compound & symmetry & case & method & remark & result \\
\hline
non-crystalline In–Ga–Zn oxide with [In]:[Ga]:[Zn] = 1:3:6 & - & Zn atom (bonded to 4 O at 1.90 to 2.12 Å), quenched sample no. 7, free of defects & HSE06 on r²SCAN geometries & such values missed their lab check; a learned potential made the glass; the sign means little, as η is near 1 & C_Q(⁶⁷Zn) -24.4 MHz \\
V_O–H pair near the SiO$_2$/GaN heterointerface on the polar faces & - & 1.4 Å into amorphous SiO$_2$ from interface 2 (N face, (000-1), of GaN) & HISS & one site in one model; includes a wider rearrangement of the stack; the passivant doesn't stay bonded at the defect; not checked against measurements & E$_{pass}$ (vs. H$_2$ molecules, E$_F$ at GaN midgap, exothermic if negative) 0.24 eV \\
wurtzite AlN co-doped with Ca (16.7% of cation sites) and Hf (16.7% of cation sites) & - & Al$_{32}$Ca$_8$Hf$_8$N$_{48}$ SQS (one configuration), (0001) film strained biaxially by +1%, homogeneous +P to -P or reverse switching through the layered hexagonal structure & DFT-r2SCAN & not checked against measurements & energy barrier for polarization reversal 262.1 meV per formula unit; end-point energy difference of the switching path (final minus initial) at fixed dopant arrangement -14.6 meV per formula unit; half the switched polarization along c 106.8 μC/cm2 \\
Ar at the coincidence interface of Cu(111) with bcc Ta(110) & - & solute coverage 1 atom per 0.78 nm², 14:10 coincidence cell, 10.2° rotation, Ta strained 3.1% and -2.7% & RPBE & the same calculation in r2SCAN missed its lab check; an idealized interface, with no sites tried inside the Ta; the conductor would break within itself first & Rice-Wang strengthening energy per solute atom (positive = strengthening, negative = embrittling), solute remaining on the Cu surface -5.06 eV \\
one adsorbed Ga atom on the bare (10-10) surface of AlN & - & - & transition-state theory on r²SCAN+rVV10 & this method missed its lab check on barriers & site-to-site jump frequency per path along the easiest direction at 25 °C 7.9e+08 s⁻¹; site-to-site jump frequency per path along the easiest direction at 100 °C 3.8e+09 s⁻¹; site-to-site jump frequency per path along the easiest direction at 250 °C 2.3e+10 s⁻¹; site-to-site jump frequency per path along the easiest direction at 400 °C 6.4e+10 s⁻¹ \\
freestanding Hf$_{0.5}$Zr$_{0.5}$O$_2$ membrane with (101) faces and 6 cation layers, derived from the tetragonal P42/nmc polymorph & - & indexed on a 3.6 × 3.6 × 5.2 Å cell, Hf and Zr in alternate planes, bare, doped with 1 La for Hf and 1 F for O per 45 Å² cell, dopants in the middle layers & r²SCAN on r²SCAN+rVV10 geometries & not checked against measurements; the doped film is only metastable & La substitution energy, hexagonal La$_2$O$_3$ and HF consumed and monoclinic HfO$_2$ and H$_2$O produced -0.917 eV per La; size of the change in the vacuum-level discontinuity caused by doping 0.20 eV \\
O-deficient site (V_O) with added Cl close to the a-HfO$_2$/a-SiO$_2$ interface & - & depth in a-HfO$_2$ = 5.5 Å, relative to interface 1 & DFT-HSE06 & one site in one model; this method missed its lab check & isotropic HFCC (177Hf) of the atom with the largest spin population, charge state 0 62.9 MHz \\
SnS-type monolayer of SnGeTe$_2$ (Ge and Te above, Sn and Te below) & - & nonpolar reference, fully relaxed & DFT-r2SCAN & not checked against measurements & total-energy difference E − E(polar) 93.46 meV per 4-atom cell \\
adsorbed F atom on an isolated MoS$_2$ monolayer (2H polytype) with both in-plane lattice constants expanded by 4% & - & - & dielectric-dependent range-separated hybrid r²SCAN & depends on the cell's size; such values missed their lab check & trap level E$_t$ − E$_v$ (0/-) 1.27 eV; trap depth E$_c$ − E$_t$ (0/-) 0.49 eV; vacuum-aligned ε(0/-1) -5.09 eV \\
BN & F-43m, no. 216 & interstitial germanium (Ge$_\text{i}$) diffusion, path: the lowest for long-range travel, charge +2 & DFT-r2SCAN & a rival form or path lies close; not checked against measurements & diffusion barrier at -1.5% volume change under isotropic (hydrostatic) strain 4.963 eV; diffusion barrier at +1.5% volume change under isotropic (hydrostatic) strain 4.950 eV; minimum hopping barrier among orientations at ε$_{biaxial}$ = -2% in the (001) plane 5.416 eV; minimum hopping barrier among orientations at ε$_{biaxial}$ = +2% in the (001) plane 5.090 eV; E$_m$ under [110] uniaxial stress at -1% strain (most favourable orientation) 4.799 eV; E$_m$ under [110] uniaxial stress at +1% strain (most favourable orientation) 4.715 eV \\
excess argon atom in a-Ti$_{35}$Al$_{15}$N$_{50}$ & - & in one cell, at the highest saddle of the easiest endless path, with nearby atoms Ti 2.20, Al 2.32, Ti 2.33, N 2.41 Å away, without zero-point energy & RPBE on rescaled r²SCAN geometries & not checked against measurements; for H in metallic glasses such barriers are mostly above the measured ones; a learned potential made the glass & E$_P$ per atom, from Ar gas 7.60 eV \\
GaAs & - & hydrogen-zinc pair (H$_\text{i}$–Zn$_\text{Ga}$), charge 0, C3v symmetry, local vibrational mode: the highest of 2, mainly a stretch of As-H & RPBE at r²SCAN's lattice & rough, as the stretch pulls hard on its neighbours & harmonic vibrational frequency (64-site supercell, single k-point) 2138 1/cm \\
MoCl$_5$ on the (321) surface of molybdenum precovered with 7.2 chlorine atoms per nm² & - & surface cell area 1.11 nm² & optB88-vdW//rev-vdW-DF2 & the same calculation in rev-vdW-DF2 missed its lab check on clean surfaces; the layer rearranges into a higher form than its reference, and a lower one may exist; an adsorbed state may be short-lived; it may split as it lands & adsorption energy penalty vs. the clean surface (positive = weaker binding) 4.33 eV \\
hydrogenated amorphous silicon carbide (SiC:H) with 42% H (modelled as Si40C44H60) & - & reaction Si-CH3 + H2S → Si-SH + CH4 of one molecule with one Si-CH3 bond, at one 1.89 Å bond picked for a low product, with the attacked Si bonded to 4 C, and the leaving C to 3 H and 1 Si at angles of 104°, 109° and 122° to the bond, in the product & r²SCAN+rVV10 & the glass is a bond-switching model & Bader effective charge of the Si being attacked 2.74 e; Bader effective charge of the S atom originating from the molecule -0.64 e \\
α-quartz SiO$_2$ & P3$_2$21, no. 154 & zirconium-sulfur pair (Zr$_\text{Si}$–S$_\text{O}$), net magnetization 1 μB (q = +3), 0 μB (q = +2), metastable geometry for q = +3 & DFT-r2SCAN & it has rearranged away from the named sites; an unsure charge correction; one charge would lose its carrier to a band; such values missed their lab check & ħω_eff, charge state q = +3, along the +3/+2 configuration coordinate 25 meV; Franck–Condon shift d$_{FC}$ in charge state +2, from the geometry of charge state +3 1.38 eV; Huang–Rhys factor on the q = +2 potential energy surface, starting from the q = +3 structure 40; ħω_eff, charge state q = +2, along the +3/+2 configuration coordinate 28 meV; free-to-bound emission linewidth at 0 K (electron capture in charge state +3) 0.64 eV \\
clean (-111) facet of monoclinic HfO$_2$ & - & reaction Ta(NMe2)5 → Ta(NMe2)4* + NMe2* (dissociative adsorption), 1.31 nm² surface cell & HSE06-D3(BJ)//r²SCAN+rVV10 & r2SCAN+rVV10 missed its lab check on barriers; a higher saddle may lie on the way; a lower path may exist & barrier height referenced to the adsorbed state 1.47 eV; transition state energy with respect to the isolated reactants -1.04 eV; activation energy of the reverse reaction 1.42 eV; E$_a$,overall (largest energy increase from any state to a later one) 1.47 eV \\